{"formula": "splitting of Si(OH)₃-OSiH₃ (SiO₂ model cluster) at the Si–O bond by H₂O₂ (its O–O bond remaining unbroken) under aqueous conditions", "case": "3 added explicit waters, c(etchant) = 1 mol/L, associative path instead of the lowest path located", "xc": "DLPNO-CCSD(T)/CBS//B3LYP-D4 plus ωB97M-V/SMD solvation", "remark": "this method missed its lab check", "ΔG‡ at 25 °C (maximum rise in G from the reactants or any prior minimum) [kJ mol⁻¹]": 104.4}
{"formula": "aqueous cleavage of the In-O bond of In(OH)2(H2O)-OSn(OH)3 (a cluster model of an oxide of In, Ga, Zn or Sn, such as IGZO or ITO) by HCl", "case": "pathway with the new ligand coordinating to the metal first, 3 additional explicit waters, preformed etchant complex at 1 mol/L", "xc": "PBE0-D3(BJ)/SMD//B3LYP-D4", "remark": "this method missed its lab check; the metal has fewer neighbors than in many solids, so may react far more easily than its film; the metal may hold too few waters; ωB97M-V's barriers on metals are below measured ones; forms with a further bridge, which can be much lower, were left out", "ΔG‡ at 25 °C (maximum rise in G from the reactants or any prior minimum) [kJ mol⁻¹]": 39.3, "log10 k (Eyring, per bond, k in s⁻¹, 25 °C, 1 M preassociated etchant)": 5.9}
{"formula": "the aqueous cleavage of the Si-C bond of Si(OH)2F-CH2SiH3 (a cluster model of SiC or SiCO) by OH⁻", "case": "3 further explicit waters, etchant at 1 mol/L, associative path", "xc": "ωB97M-V/SMD//B3LYP-D4", "remark": "this method missed its lab check", "ΔG‡ at 25 °C (maximum rise in G from the reactants or any prior minimum) [kJ mol⁻¹]": 115.1, "log₁₀(k_TST/s⁻¹) per bond (25 °C, [etchant] = 1 M)": -7.4, "log k2 (Eyring, per bond, k2 in M⁻¹ s⁻¹, 25 °C, infinite dilution)": -3.7}
{"formula": "the aqueous cleavage of the Si-Ge bond of SiH2(GeH3)-GeH3 (a cluster model of SiGe) by water (helped by HF)", "case": "3 further explicit waters, etchant at 1 mol/L, direct path with no adduct", "xc": "LC-ωPBE-D3(BJ)/SMD//B3LYP-D4", "remark": "this method missed its lab check; ωB97M-V's barriers for Ge and SiGe are far above those from measured etch rates", "ΔG‡ at 25 °C (maximum rise in G from the reactants or any prior minimum) [kJ mol⁻¹]": 135.8, "log₁₀(k_TST/s⁻¹) per bond (25 °C, [etchant] = 1 M)": -11.0}
{"formula": "aqueous Si-O bond rupture in the SiF₃-OSi(NH₂)₃ cluster model of Si oxynitride with F⁻ as the etching species", "case": "associative pathway, 3 additional explicit waters, etchant concentration 1 mol/L", "xc": "ωB97M-V/C-PCM//B3LYP-D4", "remark": "this method missed its lab check", "ΔG‡ at 25 °C (maximum rise in G from the reactants or any prior minimum) [kJ mol⁻¹]": 53.9, "log₁₀(k_TST/s⁻¹) per bond (25 °C, [etchant] = 1 M)": 3.4}
{"formula": "the aqueous cleavage of the Si-O bond of Si(OH)3-OSiH3 (a cluster model of SiO2) by OH⁻", "case": "2 further explicit waters, etchant at 1 mol/L, associative path", "xc": "LC-ωPBE-D3(BJ)/SMD//B3LYP-D4", "remark": "this method missed its lab check", "ΔG‡ at 25 °C (maximum rise in G from the reactants or any prior minimum) [kJ mol⁻¹]": 53.6, "log₁₀(k_TST/s⁻¹) per bond (25 °C, [etchant] = 1 M)": 3.4}
{"formula": "oxidation of the Si–H bond in the silicon cluster model Si(SiH₃)F₂–H by peracetic acid in water", "case": "3 additional explicit water molecules, 1 M etchant, stepwise oxidation", "xc": "LC-ωPBE-D3(BJ)/SMD//B3LYP-D4", "remark": "this method missed its lab check", "ΔG‡ at 25 °C (maximum rise in G from the reactants or any prior minimum) [kJ mol⁻¹]": 92.7, "log₁₀(k_TST/s⁻¹) per bond (25 °C, [etchant] = 1 M)": -3.5}
{"formula": "rupture of the Si–N linkage upon HF₂⁻ attack on Si(NHSiH₃)(OH)₂–NHSiH₃ (a molecular model of silicon nitride) in aqueous media", "case": "3 added explicit waters, c(etchant) = 1 mol/L, associative path instead of the lowest path located", "xc": "ωB97M-V/SMD//B3LYP-D4", "remark": "this method missed its lab check; ωB97M-V's Si-N barriers are far below those from measured etch rates", "ΔG‡ at 25 °C (maximum rise in G from the reactants or any prior minimum) [kJ mol⁻¹]": 55.5}
{"formula": "Hf–O bond cleavage in Hf(OH)₃-OHf(OH)₃ (a cluster model of HfO₂) by OH⁻ in aqueous solution", "case": "3 extra explicit H2O, [etchant] = 1 M, hydrolysis pathway", "xc": "LC-ωPBE-D3(BJ)/SMD//B3LYP-D4", "remark": "this method missed its lab check; the metal has fewer neighbors than in many solids, so may react far more easily than its film; the metal may hold too few waters; ωB97M-V's barriers on metals are below measured ones; forms with a further bridge, which can be much lower, were left out", "ΔG‡ at 25 °C (maximum rise in G from the reactants or any prior minimum) [kJ mol⁻¹]": 56.0, "log₁₀(k_TST/s⁻¹) per bond (25 °C, [etchant] = 1 M)": 3.0}
{"formula": "Ge-H cleavage reaction between F⁻(aq) and the GeH(SiH₃)(OH)-H cluster model of SiGe", "case": "associative pathway, 3 additional explicit waters, etchant concentration 1 mol/L", "xc": "ωB97M-V/SMD//B3LYP-D4", "remark": "this method missed its lab check; rough, as its top isn't a saddle; ωB97M-V's barriers for Ge and SiGe are far above those from measured etch rates", "ΔG‡ at 25 °C (maximum rise in G from the reactants or any prior minimum) [kJ mol⁻¹]": 148.7, "log₁₀(k_TST/s⁻¹) per bond (25 °C, [etchant] = 1 M)": -13.3, "log k2 (Eyring, per bond, k2 in M⁻¹ s⁻¹, 25 °C, infinite dilution)": -13.3}
{"formula": "the aqueous cleavage of the Si-H bond of Si(OSiH3)2(SiH3)-H (a cluster model of silicon's native oxide) by HF2⁻", "case": "3 further explicit waters, etchant at 1 mol/L, associative path", "xc": "LC-ωPBE-D3(BJ)/SMD//B3LYP-D4", "remark": "this method missed its lab check; a lower path may exist", "ΔG‡ at 25 °C (maximum rise in G from the reactants or any prior minimum) [kJ mol⁻¹]": 100.2, "log₁₀(k_TST/s⁻¹) per bond (25 °C, [etchant] = 1 M)": -4.8}
{"formula": "the aqueous cleavage of the Si-H bond of Si(OSiH3)(SiH3)2-H (a cluster model of silicon's native oxide) by water", "case": "3 further explicit waters, in pure water, associative path", "xc": "r2SCAN-D4/SMD//B3LYP-D4", "remark": "this method missed its lab check", "ΔG‡ at 25 °C (maximum rise in G from the reactants or any prior minimum) [kJ mol⁻¹]": 82.4, "base-10 logarithm of the per-bond Eyring rate (s⁻¹) in neat water at 25 °C": -1.6}
{"formula": "the aqueous cleavage of the Si-Si bond of Si(SiH3)F2-SiH3 (a cluster model of silicon) by water (helped by H3PO4)", "case": "3 further explicit waters, etchant at 1 mol/L, associative path", "xc": "LC-ωPBE-D3(BJ)/SMD//B3LYP-D4", "remark": "this method missed its lab check", "ΔG‡ at 25 °C (maximum rise in G from the reactants or any prior minimum) [kJ mol⁻¹]": 98.8, "log₁₀(k_TST/s⁻¹) per bond (25 °C, [etchant] = 1 M)": -4.5}
{"formula": "aqueous cleavage of the Si-O bond of Si(OH)2-O in the ring Si(OH)2O(Si(OH)2O)2 (a cluster model of strained SiO2) by water (helped by H3PO4)", "case": "associative pathway, 3 additional explicit waters, etchant concentration 1 mol/L", "xc": "ωB97M-V/C-PCM//B3LYP-D4", "remark": "this method missed its lab check", "ΔG‡ at 25 °C (maximum rise in G from the reactants or any prior minimum) [kJ mol⁻¹]": 75.1, "log₁₀(k_TST/s⁻¹) per bond (25 °C, [etchant] = 1 M)": -0.4}
{"formula": "wet-etch step in which aqueous HF₂⁻ cleaves the SiC or SiCO model cluster Si(CH₂SiH₃)F₂-CH₂SiH₃ at the Si-C bond", "case": "associative pathway, 3 additional explicit waters, etchant concentration 1 mol/L", "xc": "ωB97M-V/C-PCM//B3LYP-D4", "remark": "this method missed its lab check", "ΔG‡ at 25 °C (maximum rise in G from the reactants or any prior minimum) [kJ mol⁻¹]": 148.2, "log₁₀(k_TST/s⁻¹) per bond (25 °C, [etchant] = 1 M)": -13.2}
{"formula": "aqueous cleavage of the Si-Si bond of SiH3-SiH3 (a cluster model of silicon) by water (helped by NH3)", "case": "associative pathway, 3 additional explicit waters, etchant concentration 1 mol/L", "xc": "PBE0-D3(BJ)/SMD//B3LYP-D4", "remark": "this method missed its lab check", "ΔG‡ at 25 °C (maximum rise in G from the reactants or any prior minimum) [kJ mol⁻¹]": 82.0, "log₁₀(k_TST/s⁻¹) per bond (25 °C, [etchant] = 1 M)": -1.6}